{"compound": "InP", "space_group": "F-43m", "system": "beryllium interstitial at the In-core 30-degree Shockley partial, Burgers vector 1/6⟨112⟩, line along ⟨110⟩, glide plane (111), core structure: glide set, with its core atoms paired along the line, one defect per 16.7 Å of line", "method": "HSE06 on r²SCAN geometries", "remark": "not checked against measurements", "lowest-formation-energy charge state in the dislocation core, EF − EV = 65% of Eg [e]": 2, "most stable charge state in the bulk with the Fermi level 65% of the way up the gap [e]": 2}
{"compound": "the first transition state in the aqueous cleavage of the Si-O bond of Si(NH2)(OH)2-OSiH3 (a cluster model of silicon oxynitride) by two HF", "system": "3 further explicit waters, etchant at 1 mol/L, its parts already together, associative path; at this point: Si-F forms and 2 H transfers", "method": "B3LYP-D4/C-PCM", "Si–O distance to the leaving group [Å]": 1.619, "magnitude of the imaginary frequency ν‡ [cm⁻¹]": 211, "bond-forming Si–F distance [Å]": 2.334, "∠(incoming group···central atom–leaving group) [deg]": 82}
{"compound": "gaseous Ir(SiH3)(CO)3", "system": "name: tricarbonyl(silyl)iridium", "method": "G0W0@ωB97X-D3(BJ)//ωB97X-D3(BJ)", "remark": "not checked against measurements", "EB of occupied level 1 (numbered from the HOMO, degenerate levels grouped) [eV]": 8.6, "EB of occupied level 2 (numbered from the HOMO, degenerate levels grouped) [eV]": 9.4, "EB of occupied level 3 (numbered from the HOMO, degenerate levels grouped) [eV]": 9.8, "EB of occupied level 4 (numbered from the HOMO, degenerate levels grouped) [eV]": 9.9, "EB of occupied level 5 (numbered from the HOMO, degenerate levels grouped) [eV]": 10.7, "EB of occupied level 6 (numbered from the HOMO, degenerate levels grouped) [eV]": 12.1}
{"compound": "amorphous In-Zn oxide (In:Zn = 1:3)", "system": "Zn atom (bonded to 4 O; 2.25 Å from the defect) at an O vacancy (charge +2; the missing O was bonded to 4 Zn; nearest metals Zn at 2.2 Å, Zn at 2.4 Å, Zn at 2.5 Å, Zn at 2.8 Å and Zn at 3.5 Å)", "method": "r2SCAN", "remark": "not checked against measurements; a learned potential made the glass; without the cell's charged background, about 0.2 eV higher per unit of positive charge; with the core hole its sign may differ", "initial-state Zn 1s core-level binding energy shift relative to the Zn average in the defect-free film [eV]": 0.58, "initial-state contribution to the Zn 1s binding energy shift, referenced to the same atom with no defect present [eV]": 0.74}
{"compound": "gas-phase ligand exchange Ru(CH3)Cp(CO)2 + GeH4 → RuHCp(CO)2 + GeH3CH3", "method": "transition-state theory with Eckart tunneling on ωB97M-V//ωB97X-D3(BJ)", "remark": "not checked against measurements; part of the path wasn't followed, so the barrier may be higher; a far lower saddle may exist", "log10(k∞/k_coll) at 100 °C": -31.8, "log10(k∞/k_coll) at 200 °C": -26.0, "log10(k∞/k_coll) at 300 °C": -22.2, "log10(k∞/k_coll) at 400 °C": -19.5}
{"compound": "α-PbO₂-structured TiO₂ with 1 C replacing Ti for every 16 formula units", "system": "zero-stress equilibrium geometry, P1 symmetry", "method": "HSE06 on r²SCAN+rVV10 geometries", "remark": "not checked against measurements; the α-PbO2-type cell's phonons weren't tested", "computed band gap Eg [eV]": 4.25}
{"compound": "hydroxylated h-La₂O₃(0001) with 10.0 OH nm⁻²", "system": "C atom (bonded to 3 H and O) of intact adsorbed MeOH, 0.83 nm⁻² coverage", "method": "r²SCAN on r²SCAN+rVV10 geometries", "remark": "one of several forms of this termination; the surface is metastable, as it has a lower form; a bond of the surface opens", "atoms-in-molecules (AIM) charge on C in the ground state [e]": 0.45}
{"compound": "CoSi₂", "space_group": "Fm-3m", "system": "bound Ar–vacancy pair, with the vacancy on the Si site,, Ar with 4 Co and 6 Si neighbors, including vacancy formation, chemical potentials from gaseous Ar and pure Si", "method": "r²SCAN+rVV10 on rescaled r²SCAN geometries", "remark": "not checked against measurements", "dissolution energy neglecting zero-point vibrations [eV]": 7.68, "solution energy with zero-point vibrational energy (ZPVE) evaluated at the r2SCAN level [eV]": 7.71}
{"compound": "H interstitial in amorphous In-Zn-O (In:Zn = 2:1)", "system": "EF at the CBM, referenced to ½H₂", "method": "r2SCAN", "remark": "a learned potential made the glass; not checked against measurements", "standard deviation over samples of the formation energy at the most stable site, charge +1 [eV]": 0.15}
{"compound": "reaction TaH3Cp2(g) + 2 SiH3CH3(g) → TaSi2(s) + 2 CpH(g) + 2/3 CH3CCH(g) + 31/6 H2(g)", "method": "ωB97M(2) with measured sublimation enthalpies and rev-vdW-DF2's formation energy of the solid", "remark": "the same calculation in ωB97M-V missed its lab check", "enthalpy change of the reaction at 298 K [eV]": 2.51}
{"compound": "layered hexagonal (held flat) ZnO with Zr on 2.08% of the cation sites and compensating vacancies on 2.08% of the cation sites", "system": "stress-free, one quasi-random Zn46ZrO48 cell", "method": "r²SCAN+rVV10", "remark": "not checked against measurements", "a [Å]": 3.419, "c-axis length [Å]": 4.452}
{"compound": "amorphous HfO2 between TiN(001) electrodes", "system": "O vacancy (2.2 Å into the amorphous HfO2 from the electrode's outer plane; nearest its centre are N at 0.1 Å, Hf at 1.9 Å and Hf at 2.1 Å) in a stack", "method": "PBEsol on r²SCAN geometries", "remark": "atoms' shifts narrowly missed their lab check; one small model of the interface; the stack has a lower, rebuilt form; includes a wider rearrangement of the stack; atoms move off their sites", "initial-state O 1s binding energy shift due to the defect, for a single atom 3.1 Å from the defect centre [eV]": -0.07, "change in O 1s binding energy on introducing the defect (initial-state model, 2-atom average at 3.2 Å from the defect centre) [eV]": -0.06, "initial-state O 1s binding energy shift due to the defect, for a single atom 3.7 Å from the defect centre [eV]": 0.00, "initial-state Ti 2p binding energy shift due to the defect, for a single atom 3.7 Å from the defect centre [eV]": -0.02}
{"compound": "H-terminated Si(110) (one H per surface Si atom)", "system": "etch step H2O2(g) → H2O (near the surface, with no covalent bond to it) + O (on the site's own Si and its neighbour H), with the surface's Si-H parted (the first reaction of H2O2 near the Si-Si back bond of (*Si)(*SiH)2SiH), supercell cross-section 1.25 nm²", "method": "transition-state theory on HSE06-D3(BJ)//r²SCAN+rVV10", "remark": "r2SCAN+rVV10 missed its lab check on barriers; another bond may react more easily", "log10 of the rate of passage through the TS in s⁻¹ per free site from the gas-phase reactant at 1 Torr and 25 °C": -13.8, "log10 of the rate of passage through the TS in s⁻¹ per free site from the gas-phase reactant at 1 Torr and 250 °C": -6.6, "log10 of the rate of passage through the TS in s⁻¹ per free site from the gas-phase reactant at 1 Torr and 600 °C": -2.5, "log10 of the rate constant in s⁻¹ for passage from the adsorbed state through the TS at 25 °C": -7.3, "log10 of the rate constant in s⁻¹ for passage from the adsorbed state through the TS at 250 °C": 0.9}
{"compound": "the reaction MoF6* → MoF5* + F* on Mo(321) precovered with 7.2 CO per nm²", "system": "1.11 nm² cell", "method": "harmonic transition-state theory on rev-vdW-DF2", "remark": "this method missed its lab check on clean surfaces' barriers; the layer rearranges into a higher form than its reference, and a lower one may exist; an adsorbed state may be short-lived; may be too fast, as any rise to the separated fragments isn't counted", "200 °C forward rate constant, log10(k/s⁻¹)": 9.1, "300 °C forward rate constant, log10(k/s⁻¹)": 9.4, "400 °C forward rate constant, log10(k/s⁻¹)": 9.6}
{"compound": "Li/In co-substituted ZnO in the layered hexagonal phase, kept flat, with cation-site fractions of 16.7% and 16.7%, respectively", "system": "fully relaxed Zn₃₂Li₈In₈O₄₈ supercell, one special quasi-random structure", "method": "HSE06 on r²SCAN+rVV10 geometries", "remark": "not checked against measurements", "VBO vs. wurtzite phase, anion-site alignment [eV]": 0.26, "conduction band minimum relative to that of the wurtzite phase, anion-aligned [eV]": 0.11}
{"compound": "single Mg adatom on the diamond(111)–H surface at full termination, one H per top C site", "method": "r²SCAN+rVV10", "shortest adatom–H bond length at the global-minimum site [Å]": 3.37, "Δz from the clean surface's topmost atom, at the most stable binding site [Å]": 3.04, "q_Bader at the most stable adsorption site [e]": 0.04, "magnitude of the adatom's Hirshfeld magnetic moment (spin only) at the lowest-energy site [μB]": 0.00}
{"compound": "(0001)-oriented AlN with three-quarters of a monolayer of fluorine atoms, referenced to the topmost aluminum layer", "system": "surface Al atom (bonded to 3 N and F; 1.8 Å below the adsorbate-free surface's top heavy atom) beside intact adsorbed H2O, 1.00 nm⁻² coverage", "method": "r²SCAN+rVV10", "remark": "the slab has an unscreened polarization field; a bond of the surface opens", "shortest Al–N bond length [Å]": 1.86, "longest Al–N bond length [Å]": 1.94, "bond distance R(Al–F) [Å]": 1.92}
{"compound": "CF₄ on the bare GaAs(110) surface", "system": "molecular adsorption, coverage 0.74 nm⁻²", "method": "HSE06-D3//r²SCAN+rVV10", "remark": "the same calculation in r2SCAN+rVV10 missed its lab check", "electronic adsorption energy ΔE_ads, exothermic negative [eV]": -0.18}
{"compound": "the gas-phase abstraction Ni(tmeda)Cl2 + OH → Ni(CH3N(CH2)CH2CH2N(CH3)CH3)Cl2 + H2O", "system": "tmeda: tetramethylethylenediamine", "method": "PBE0-D3(BJ)//ωB97X-D3(BJ) (ωB97X-V for some structures)", "remark": "the same calculation in ωB97M-V missed its lab check on activation energies; spin-contaminated", "enthalpic barrier at 298 K from infinitely separated reactants along the doublet reaction path [kJ mol⁻¹]": 12.7}
{"compound": "4H-SiC(0001) slab with one OH adsorbed on every first-layer Si atom", "system": "band of the O-H stretch of hydrogen-bonded OH bonded to Si (the 2nd highest in wavenumber of 3 such; one mode per cell) at the reacting site after the step O-H* + Hf(NMe2)4 → O-Hf(NMe2)3* + HNMe2, supercell cross-section 1.0 nm²", "method": "rev-vdW-DF2", "remark": "an idealized termination; the product may have lower forms", "harmonic normal-mode frequency [cm⁻¹]": 3289}
{"compound": "wurtzite-structured ZnO(0001) thin film with zirconium (0001) top and bottom electrodes shorted together", "system": "8 cation planes thick, hcp Zr strained to fit the film, single domain", "method": "PBEsol on r²SCAN+rVV10 geometries", "remark": "the same calculation in r2SCAN+rVV10 missed its lab check; an interface reacted; sensitive to the k-mesh; a band edge is near the Fermi level in r2SCAN+rVV10, so carriers may spill into the film; includes any change in the interface's bonding", "change in electron barrier height on polarisation reversal (pointing away from the electrode minus towards it) [eV]": 0.03}
{"compound": "amorphous Si₄₄O₆₆ cell representing SiOₓ at x = 1.5", "system": "reaction Si-O + NH3 → Si-NH2 + H-O of one molecule with one Si-O bond, at the saddle point for breaking a typical 1.63 Å bond between the Si under attack (4 O neighbors) and the leaving O (2 Si neighbors, bond angle 156°)", "method": "r²SCAN+rVV10", "remark": "the glass is a bond-switching model", "imaginary frequency ωi of the unstable mode in an otherwise rigid glass [cm⁻¹]": 127, "Si···O separation of the attacked centre and the leaving atom [Å]": 2.50, "r(Si_attacked–N_molecule) [Å]": 1.86, "interatomic distance between the reacting molecule's N and the migrating H [Å]": 1.10, "distance d(O–H) between the leaving and transferred atoms [Å]": 1.45}
{"compound": "monoclinic HfO2(010) between Mo(110) electrodes", "system": "O atom (bonded to 2 Hf at 2.08 to 2.10 Å and 2 Mo at 2.15 to 2.23 Å; 2.9 Å from the defect's centre; 1.8 Å into the monoclinic HfO2(010) from the electrode's outer plane) at N on O's site (1.4 Å outside the electrode's outer plane) in a stack", "method": "r2SCAN", "remark": "one small model of the interface", "oxygen net charge from Bader partitioning of the ground-state density [e]": -1.33, "number of electrons gained by the core-ionized atom in bands within ~1 eV of EF": -0.02}
{"compound": "wurtzite GaN", "space_group": "P6₃mc", "system": "Ca_Ga–Mn_Ga pair, total spin moment of 2 μB in the +1 charge state and 3 μB in the 0 charge state", "method": "HSE06", "remark": "from an extrapolated curve; such barriers missed their lab check, and real ones can be far lower", "classical electron trapping barrier from configuration-coordinate potential energy curves, defect charge +1 before capture [eV]": 0.85}